{"formula": "a-SiO2 functionalized with OH at 4.1 groups/nm²", "case": "Cl atom (in BCl2; bonded to B; one of 2 alike) of the adsorbed product of the step O-H* + BCl3 → O-BCl2* + HCl, coverage 0.69 per nm²", "xc": "r2SCAN ΔSCF on r2SCAN+rVV10 geometries", "remark": "its lab check passed, but had no case like this; one small patch, and a learned potential made the glass; the surface is metastable, as it has a lower form; the product may have lower forms", "Cl 2p3/2 XPS peak position on a binding-energy scale zeroed at the adsorbate-free surface's vacuum level and calibrated with one measured line [eV]": 206.13}